First-principles data

[DFT (LDA)] Sb2O5 (Fdd2), +2% biaxial strain in the (001) plane, other dimensions held: calculated bandgap = 0.89 eV [observed: Sb2O5 (phase not stated): band gap = 3.0 eV (anodic passive film on the metal)]
[DFT-PBEsol] BaNiSe3 (P63/mmc) (remark: doubtful): a-axis length = 6.563 angstrom
[optB86b-vdW] AlIrTi (P-62m): ΔE_f = -0.88 eV per atom
[PET-MAD-S 1.6 (machine-learned potential)] Al4GeHfO10 (Amm2), under an applied pressure of 5 GPa: mean atomic volume = 10.2 Å3/atom
[DFT (LDA)] As5B3GaIn (Cm) (remark: doubtful: it includes the strain energy of another functional's geometry): mixing energy relative to InGa4As5 and InB4As5 in the Imm2 structure = 56.77 meV atom⁻¹
[hybrid DFT (HSE06)] AcCuSO6 (P312): density ρ = 6.411 g/cm^3, average nearest-neighbor distance = 1.786 angstrom, a-axis length = 4.894 angstrom, unit cell dimension c = 5.228 angstrom, avg. NN distance at the S site (6 neighbors) = 1.659 angstrom
[DFT-PBEsol] AlB4Mg (Immm): ΔE_f = -0.14 eV per atom
[PBEsol+D3(BJ)] BaLi2Se2 (I4/mmm), at the lattice parameters of Li2BaTe2: calculated bandgap = 1.82 eV
[DFT (r2SCAN)] Ac2Br2SSe (P-4m2): ΔE_f = -2.48 eV per atom
[DFT (r2SCAN)] MoS6TaV2 (R3), under an applied pressure of 5 GPa: mean atomic volume = 16.0 Å3/atom
[DFT-PBEsol] AsCsGaH (P3m1): VRH shear modulus G = 21.45 GPa, modulus of elasticity (Hill average) = 53.17 GPa, C11 = 79.22 GPa, C12 = 21.75 GPa, C13 = 18.23 GPa
[DFT-PBEsol] AgNaCu2Se2 (P-3m1): electronic DOS in a window of about ±0.2 eV centered on the Fermi energy = 0.045 states/eV per atom, VRH shear modulus G = 16.25 GPa, modulus of elasticity (Hill average) = 44.22 GPa, C11 = 116.7 GPa, C12 = 66.57 GPa, C13 = 32.57 GPa